DFT results

Crystal & Case & Method & Remark & Shortest bond from adsorbate N to surface La [Å] & Largest change in Si-N bond length on adsorption [Å] & Largest change in C-N bond length on adsorption [Å] \\
\hline
SiH3(NMe2) adsorbed on fluorinated hexagonal La2O3(0001), with 15.0 F per nm² & non-dissociative adsorption, θ = 0.83 nm⁻² & r2SCAN+rVV10 & one of several forms of this termination; the surface is metastable, as it has a lower form & 2.75 & 0.051 & 0.029 \\